First-principles data

formula; symmetry; case; functional; remark; result; experiment
Nb2MoRu; Fm-3m; neutral interstitial N atom, 32-atom supercell; HISS; -; D(E) averaged from about 0.4 eV below to about 0.4 eV above E_F 0.226 states/eV per atom; -
In5GaN6; P2; Al incorporated on the In sublattice (site 2 of 3), 1 out of 10; vdW-DF; -; "theoretical width of the largest electronic gap close to E_F 0.253 eV; theoretical energy gap between occupied and unoccupied states 0.253 eV"; -
ordered FeIrMnAl0.5Ga0.5; P-4m2; -; HSE06; doubtful; mixing energy relative to FeIrMnGa and FeIrMnAl in the F-43m structure -19.03 meV/atom; -
Ga2Se5; I4/m; -; HSE06; -; "theoretical width of the largest electronic gap close to E_F 2.325 eV; theoretical energy gap between occupied and unoccupied states 2.325 eV"; -
Ba4Nb2O9; P63/m; Cs incorporated on the Ba sublattice (site 3 of 3), 1 out of 8; r2SCAN; -; "cell spin magnetic moment 1 μB; maximum site-projected spin moment 0.285 μB"; -
Mg2ZnTe3; Cc; (010) face, 13.4 Å thick film; HSEsol; -; theoretical lowest direct band-gap energy E_dir 2.937 eV; -
Pt2Si3; P63/mmc; Ni substituting for Si (4-fold site), 1 in 18; PBEsol; -; D(E) averaged from about 0.4 eV below to about 0.4 eV above E_F 0.309 states/eV per atom; -
ordered Sc2As0.5Sb0.5Bi; P2/m; neutral Sc vacancy (next to 2 As, 3 Bi and 1 Sb), 32-atom supercell; PBEsol; -; D(E) averaged from about 0.4 eV below to about 0.4 eV above E_F 0.343 states/eV per atom; -
Pd2Au2AgCu2; C2/m; -; r2SCAN+SOC; -; D(E) averaged from about 0.2 eV below to about 0.2 eV above E_F 0.283 states/eV per atom; -
Y4Co2InGa3; Cm; -; PET-OMat-S (machine-learned potential); -; bulk modulus B 69 GPa; -
Sr2Zr3O8; C2/m; (110) face, 16.9 Å thick film; HISS; -; VBM depth below vacuum 7.18 eV; -
TiTa; P4/mmm; (101) face, 10.3 Å thick film; HSE03; doubtful: it includes the strain energy of another functional's geometry; surface energy σ 2.47 J/m^2; -
V2Al3; P4/m; Ge substituting for Al (next to 6 Al and 6 V), 1 in 18; PET-MAD-S 1.6 (machine-learned potential); -; substitution energy E_sub 0.27 eV; -
RbAg2Cl3; Immm; -; SCAN+rVV10; -; harmonic mean of the directional hole effective masses 1.117 m₀; -
Ca3HfTi2Ir3Ga3; Imm2; -; r2SCAN; -; "harmonic mean of the directional hole effective masses 0.792 m₀; shear modulus (VRH average) 51.63 GPa; Young's modulus E in the Hill approximation 137.1 GPa; mixing energy relative to CaTiIrGa and CaHfIrGa in the F-43m structure -0.469 meV/atom; Poisson's ratio ν_H in the Hill approximation 0.327; longitudinal acoustic velocity (polycrystalline average) 4.568 km s⁻¹"; -
Zn2TiO4; P4322; -; LDA; doubtful: it includes the strain energy of another functional's geometry; formation enthalpy -2.45 eV atom⁻¹; formation enthalpy -1649.8 kJ/mol (tetragonal, 298 K)
K2MgGeSe4; I-42m; (001) surface, 10.0 Å film; HSE06; -; VBM depth below vacuum 5.64 eV; -
Ta3VSe10; Pm; -; HSE06+D3; -; "average distance d_avg from V to the 5 nearest atoms 2.393 angstrom; average distance d_avg from Ta to the 5 nearest atoms 2.500 angstrom"; -
BaGeAs; P-6m2; -; r2SCAN-L; doubtful: it includes the strain energy of another functional's geometry; formation enthalpy -0.71 eV atom⁻¹; -
RhSn; P63/mmc; -; HSE06; -; "D(E) averaged from about 0.2 eV below to about 0.2 eV above E_F 0.289 states/eV per atom; ⟨v_F⟩ 9.943 10⁵ m/s"; -
BaCaZn; C2/m; (010) surface, 4.4 Å film; LDA; -; electron work function 1.06 eV; -
YScPd; P-62m; -; r2SCAN; -; formation enthalpy -0.66 eV atom⁻¹; -
WMoRu5Co; Amm2; neutral antisite W on the Mo sublattice, 32-atom supercell; r2SCAN; -; D(E) averaged from about 0.4 eV below to about 0.4 eV above E_F 0.870 states/eV per atom; -
Ti2HgCl4; C2/m; Br incorporated on the Cl sublattice (site 2 of 2), 12.5% Br doping; BEEF-vdW; doubtful: it relaxed to a cell whose proportions differ from the given one's by over 8%; "theoretical width of the largest electronic gap close to E_F 0.268 eV; theoretical energy gap between occupied and unoccupied states 0.268 eV"; -
Pb3S2Te; C2/c; -; LAK; doubtful; m_e* 0.19 m₀; -
Sc3BiTe2; I4/mmm; (001) face, 8.8 Å thick film; PBEsol; -; D(E) averaged from about 0.2 eV below to about 0.2 eV above E_F 0.580 states/eV per atom; -
CaNi4O8; R-3m; -; r2SCAN; doubtful: the average over energy may be far from the value at the Fermi level itself, and can even change the other way; "D(E) averaged from about 0.4 eV below to about 0.4 eV above E_F 0.293 states/eV per atom; spin polarization P close to the Fermi level 12.82 %"; -
Al9NiPt5; R3; -; HSE12; -; "D(E) averaged from about 0.4 eV below to about 0.4 eV above E_F 0.160 states/eV per atom; mixing energy relative to Al3Ni2 and Al3Pt2 in the P-3m1 structure 9.055 meV/atom"; -
Hf3RhPd2Al3; P-62m; (10-10) surface, 6.2 Å film; HSE06; -; electron work function 3.70 eV; -
Mg2GaAl2; P2/m; (100) face, 13.0 Å thick film; r2SCAN; -; D(E) averaged from about 0.2 eV below to about 0.2 eV above E_F 0.381 states/eV per atom; -
ZnInF5; C2/c; neutral F vacancy (site 2 of 3), 28-atom host supercell, chemical potentials taken from the elemental phases; r2SCAN; -; E_form 5.36 eV; -
Nb6MoRu; I4/mmm; (100) surface, 11.3 Å film; LDA; -; electron work function 4.19 eV; -